## Ge(111) surface covered with adsorbed chlorine, reaction H2(g) + Cl* → H* + HCl(g) (exchange with a surface group; the two bonds swap partners) at a surface Ge atom, lateral cell area of 1.25 nm²
rev-vdW-DF2//r²SCAN+rVV10 results
remark: not checked against measurements
activation barrier (from the adsorbed state): 1.95 eV
transition-state energy (relative to the separated reactants): 1.92 eV
reverse barrier (from the adsorbed products): 1.55 eV

## H2* → 2 H* on EtCp/Ir(111) at 2.5 EtCp nm⁻², lateral cell area: 1.61 nm²
harmonic transition-state theory on RPBE//rev-vdW-DF2 results
remark: it may split as it lands; the saddle is mainly another motion than the bond's breaking
log10 of the forward rate constant in s⁻¹ (200 °C): 4.3
log10 of the forward rate constant in s⁻¹ (300 °C): 5.6
log10 of the forward rate constant in s⁻¹ (400 °C): 6.5

## orthorhombic ScRuSi, r2SCAN-optimized geometry with lattice parameters b < a < c
LAK results
mean Fermi velocity: 3.00 ×10⁵ m/s

## Ga2O3 in the amorphous phase, O atom (bonded to 3 Ga; 2.85 Å from the defect) at an O vacancy holding one H (charge -1; as H on metal; the missing O was bonded to 3 Ga; nearest metals Ga at 1.8 Å, Ga at 1.9 Å, Ga at 2.4 Å, Ga at 3.3 Å and Ga at 3.6 Å)
HSE06 on r²SCAN geometries results
remark: such values missed their lab check; a learned potential made the glass; metals trap two of the electrons, and in HSE06 such forms are almost never as stable as charge +1
quadrupole coupling C_Q of ¹⁷O: 5.13 MHz

## YNi2Ge2 in I4/mmm, r2SCAN-relaxed structure
HSE06 hybrid DFT results
ballistic conductance per area (across the (001) plane): 0.763 ×10¹⁵ S/m²
ballistic conductance per area (across the (100) plane): 0.626 ×10¹⁵ S/m²
ballistic conductance per area (across the (110) plane): 0.606 ×10¹⁵ S/m²
ballistic conductance per area (across the (101) plane): 0.670 ×10¹⁵ S/m²
ballistic conductance per area (across the (111) plane): 0.630 ×10¹⁵ S/m²

## amorphous InGaO_x (In/Ga = 1/5), nearest metal to an H on metal at an O vacancy holding one H (charge +1)
LAK ΔSCF on r²SCAN geometries results
remark: not checked against measurements; a learned potential made the glass; some sites include a lasting rearrangement of the glass
scatter (1σ) of the core-level Ga 2p binding-energy shift (over 6 sites where that is Ga): 0.31 eV

## Ge:ZrO2, tetragonal P42/nmc, 6.25% cation-site substitution with 1.56% O-site vacancies that are not charge-compensated, fully relaxed, single Zr30Ge2O63 SQS
DFT (PBEsol) results
remark: the same calculation in r2SCAN+rVV10 missed its lab check
mean static permittivity (at fixed strain): 42.4
lowest principal static permittivity (at fixed strain): 21.6
middle principal static permittivity (at fixed strain): 52.0
highest principal static permittivity (at fixed strain): 53.6

## O-decorated MoS2 single layer, 5.7 O adatoms per nm², removal of one surface atom as SO2(g), A = 1.40 nm² per surface cell
r²SCAN+rVV10 results
remark: not checked against measurements; a rebuilt layer, which a real surface needn't reach; an upper bound
removal energy (at the easiest site found, with any ligands taken from the surface): 1.88 eV

## clean Ru(0001), reaction Hf(MeCp)2Me(OMe) → C14H19HfO* + H* (by C-H scission; Hf(MeCp)2Me(OMe) = methoxo(methyl)bis(methylcyclopentadienyl)hafnium) at a full inhibitor layer of acetylacetone (enol) (bound by Hacac → C5H7O2* + ½ H2; 2.5 per nm²), slab cell with a surface area of 1.57 nm²
rev-vdW-DF2//r²SCAN+rVV10 results
remark: not checked against measurements
transition-state energy (relative to the separated reactants): 0.98 eV
activation barrier (from the adsorbed state): 1.84 eV
shift of the transition-state energy by the inhibitor (inhibited less uninhibited surface, each at its best site): 2.70 eV
reaction energy (from the separated reactants to the adsorbed products): 0.71 eV

## gas-phase ion-pair formation e⁻ + PhCOOH → Ph⁺ + HOCO⁻ + e⁻, parent molecule: benzoic acid
ωB97M-V//ωB97X-D3(BJ) results
remark: not checked against measurements
thermochemical threshold energy at 0 K: 11.23 eV

## OH-terminated α-quartz SiO2(0001) (geminal silanols, 9.7 OH/nm²), etch step (*O)Si(OH)3 + H3PO4(g) → *OH + Si(OH)3(OPO(OH)2)(g) (H3PO4 breaking the last Si-O back bond; once the site has reacted with 1 H2O), 1.44 nm² slab model
rev-vdW-DF2//r²SCAN+rVV10 results
remark: not checked against measurements
adsorption energy before reaction (negative if bound): -1.13 eV
reaction energy (from the separated reactants to the separated products): 0.50 eV
reaction energy (from the separated reactants to the adsorbed products, before desorption): -0.85 eV
desorption energy of the gaseous product: 1.35 eV

## m-hafnium dioxide, interstitial W, charge +3, spin 1/2, about C1 symmetry, nucleus: Hf with 7 O at 2.04 to 2.25 Å, 3.86 Å from the atom with the most spin
PBEsol on HSE06 geometries results
remark: hardly checked against measurements for such a metal; the isotropic part lacks core polarization
isotropic ¹⁷⁷Hf hyperfine coupling a: 10.6 MHz
axial ¹⁷⁷Hf hyperfine coupling b (A∥ = a + 2b): 0.84 MHz

## CoSi2 in Fm-3m, free-standing 1.24 nm thick (100) film, 9 atomic layers, both faces Si-terminated, with 7.1 H atoms/nm² adsorbed in an ordered layer on the top face, 300 K, current along [011]
PBEsol on rescaled r²SCAN geometries results
remark: not checked against measurements
ballistic conductance per width (Fermi level shifted by -0.2 eV): 13.2 G₀/nm
ballistic conductance per width (Fermi level shifted by -0.1 eV): 13.6 G₀/nm
ballistic conductance per width (Fermi level shifted by +0.1 eV): 11.9 G₀/nm
ballistic conductance per width (Fermi level shifted by +0.2 eV): 11.3 G₀/nm

## pristine surface of amorphous InGaZnO4, intact adsorbed B2H6, surface coverage 0.86 nm⁻²
r²SCAN on r²SCAN+rVV10 geometries results
remark: one small patch, and a learned potential made the glass; at best metastable, as a reacted form is lower
shift of the vacuum level by the adsorbate (relative to the adsorbate-free surface): -0.40 eV

## hydrogen-occupied oxygen vacancy (one H) in a-In-Ga-Zn-O, metal atomic ratio In:Ga:Zn = 1:4:1, charge: -1, H–Ga bond: 1.53 Å, nearest O to H: 2.50 Å
r2SCAN meta-GGA results
remark: a learned potential made the glass; this method's wavenumbers just missed their lab check
highest harmonic wavenumber of H: 2087 cm-1
Bader charge of H: -0.41 e

## atomic N adsorbed on amorphous Al2O3 with 7.2 F per nm², coverage of 0.90 nm⁻²
r²SCAN+rVV10 results
remark: one small patch, and a learned potential made the glass; the surface is metastable, as it has a lower form; a bond of the surface opens
shortest bond from adsorbate N to surface Al: 1.90 Å
shortest bond from adsorbate N to surface O: 1.34 Å

## gas-phase dissociative ionization e⁻ + Sn(dmamp) → Sn + dmamp⁺ (rearranged) + 2 e⁻, dmamp: 1-dimethylamino-2-methyl-2-propoxo
B2GP-PLYP-D3(BJ)//ωB97X-D3(BJ) results
remark: not checked against measurements; an atom's spin-orbit lowering may be too small
thermochemical threshold energy at 0 K: 8.49 eV

## 4H-silicon carbide in P6_3mc, C-site Mg, polytype 4H, cubic-like (k) C position, uncharged defect, Mg displaced on relaxation to an interstitial-like position next to the vacated site, directional mean
PBEsol (partly with r²SCAN force constants) + T-matrix and Boltzmann transport results
remark: the same calculation in r2SCAN missed its lab check; rough, as it's largely extrapolated to long waves; from a small supercell, whose images affect the defect strongly
lattice thermal conductivity at 300 K (1e21 defects/cm³): 56.2 W/(m K)

## amorphous In-Ga-Zn oxide (In:Ga:Zn = 2:1:2), O atom (bonded to 1 In and 3 Zn at 1.90 to 2.52 Å), defect-free, quenched sample 4
r²SCAN with semicore states results
remark: such values missed their lab check; a learned potential made the glass
quadrupole coupling C_Q of ¹⁷O: -2.78 MHz

## single I-for-Al substitution 2.5 Å under the mixed Al–Sc termination of Al3Sc(111)
RPBE on rescaled rev-vdW-DF2 geometries results
remark: the same calculation in rev-vdW-DF2 missed its lab check on pure metals; metastable, as the impurity lies over 1 eV lower away from the site
substitution energy (I taken from gaseous HI minus ½ H2, Al returned to solid Al): 2.19 eV
segregation energy (from the like site 4.9 Å deep, negative if this site is favored): -0.39 eV

## gas-phase EI fragmentation ZrHF + e⁻ → [ZrH]⁺ + F + 2e⁻
ωB97M-V//ωB97X-D3(BJ) results
remark: not checked against measurements
thermochemical threshold energy at 0 K: 13.22 eV

## EtOH adsorbed on β-Si3N4(0001) with 6.0 OH and 6.0 NH per nm², undissociated, 0.67 molecules/nm²
ωB97M-V//r²SCAN+rVV10 results
remark: not checked against measurements; the surface is metastable, as it has a lower form
adsorption energy (negative if bound): -0.76 eV

## IrSi in Pnma, 0.2 at.% excess Ir
r²SCAN + dilute-defect thermodynamics results
remark: this method missed its lab check on diffusion in compounds; the perfect crystal would probably distort at 0 K; a lower path may exist; the crystal distorts easily, so it may depend on the cell; may not be converged with the cell's size
effective activation energy at 300 °C of diffusion by the Ir vacancy, formation plus migration (along b): 5.67 eV
effective activation energy at 300 °C of diffusion by the Si antisite-vacancy pair, formation plus migration (along b): 10.32 eV
effective activation energy at 300 °C of diffusion by the divacancy, formation plus migration (along b): 4.71 eV

## gas-phase reaction Pt(MeCp)(CH3)3 → Pt(MeCp)(CH3)2 + CH3
a collision-limit estimate on ωB97M(2)//PBE0-D3(BJ) with Lindemann falloff results
remark: not checked against measurements
log10 of an upper bound on the rate constant in s⁻¹ (300 °C, in 100 Pa of N2): -2.1

## wurtzite ZnO with Li on 25% of the cation sites and In on 25% of the cation sites, stress-free, one quasi-random Zn24Li12In12O48 cell, single domain
DFT (PBEsol) results
remark: not checked against measurements; the gap is narrow, which makes responses unsure
elastic constant C11: 138 GPa
elastic constant C12: 81 GPa
elastic constant C13: 72 GPa
elastic constant C33: 104 GPa
elastic constant C44: 33 GPa

## amorphous 3:1:2 indium-gallium-zinc oxide, In atom (neighbours O at 2.06, 2.11, 2.15, 2.22 and 2.25 Å; nearest metal Zn at 3.21 Å), defect-free, melt-quenched sample 5
r2SCAN meta-GGA results
remark: not checked against measurements; a learned potential made the glass
initial-state In 1s binding-energy shift (relative to its element's mean in the defect-free film): 0.20 eV

## In-doped tetragonal (P42/nmc) HfO2 with In on 18.8% of cation sites and compensating vacancies on 4.69% of O sites, fully relaxed, single Hf26In6O61 SQS
r²SCAN+rVV10 results
remark: the tetragonal cell is distorted, and is tetragonal only on average
effective coordination number of In: 6.3
mean bond length of In: 2.201 Å
effective coordination number of Hf: 6.8
mean bond length of Hf: 2.137 Å
effective coordination number of O: 3.5
mean bond length of O: 2.149 Å

## wurtzite GaN in P63mc, Gd on Ga's site, with the pure elements as reservoirs
r²SCAN with HSE06 band edges results
remark: not converged with the cell's size; the guest's 4f shell is frozen; not checked against measurements
formation energy with Fermi level in mid gap: -0.55 eV
most stable charge with Fermi level in mid gap: 0.00 e

## isolated system of one neutral carbon atom and one neutral cobalt atom, lowest-energy electronic state found
scalar-relativistic r²SCAN results
highest occupied orbital energy (0.1 Å apart): -5.54 eV
highest occupied orbital energy (0.125 Å apart): -5.46 eV
highest occupied orbital energy (0.15 Å apart): -5.35 eV
highest occupied orbital energy (0.2 Å apart): -5.00 eV
highest occupied orbital energy (0.25 Å apart): -4.55 eV
highest occupied orbital energy (0.3 Å apart): -4.60 eV

## the aqueous cleavage of the Si-O bond of Si(CH2SiH3)(OH)2-OSiH3 (a cluster model of a low-k film or a silane's monolayer) by HF with H3O⁺, 3 further explicit waters, etchant at 1 mol/L, its parts already together, associative path
ωB97M-V/SMD//B3LYP-D4 results
remark: this method missed its lab check; the change with temperature is unreliable
Gibbs energy barrier at 80 °C (largest rise from the reactants or any minimum reached first): 79.0 kJ/mol
log10 of the Eyring rate per bond in s⁻¹ (80 °C, 1 mol/L of preassociated etchant): 1.2

## wurtzite Ga0.75Sc0.25N with charge-compensating vacancies on 4.17% of cation sites and 4.17% of N sites, fully relaxed, single Ga34Sc12N46 SQS
DFT-LDA results
lattice constant a: 3.213 Å
lattice constant c: 5.170 Å

## amorphous InGaO_x (In/Ga = 1/2), In atom (bonded to 5 O at 2.04 to 2.24 Å), defect-free, melt-quenched sample 1
LAK on r²SCAN geometries results
remark: such values missed their lab check, which had only other elements; a learned potential made the glass
quadrupole coupling C_Q of ¹¹⁵In: 375 MHz